DFT results

[PBE] SrPbTi₂O₆ (space group Fm-3m, cubic) (remark: doubtful: the cell and its end members may not have kept one structure): ΔE_mix vs. Pm-3m SrTiO₃ and Pm-3m PbTiO₃ = -0.831 meV atom⁻¹